Task: estimate the r2SCAN result for the Sb-O pair (Sb$_\text{Ge}$–O$_\text{i}$) in diamond-cubic Ge in Fd$\bar{3}$m, No. 227 (at the measured lattice, charge +1, C1 symmetry, atom: the defect's O, with 2 Ge as neighbours).
Answer: Ge–O–Ge valence angle 133 °